Calculated properties

Compound	System	Theory	Remark	⁷¹Ga quadrupole coupling constant (C_Q) [MHz]
amorphous Ga2O3	Ga atom (bonded to 5 O; 3.87 Å from the defect) at an O vacancy (charge +2; the missing O was bonded to 3 Ga; nearest metals Ga at 2.4 Å, Ga at 2.7 Å, Ga at 2.8 Å, Ga at 3.0 Å and Ga at 3.0 Å)	HSE06 on r2SCAN geometries	such values missed their lab check; a learned potential made the glass; the sign means little, as η is near 1	-20.5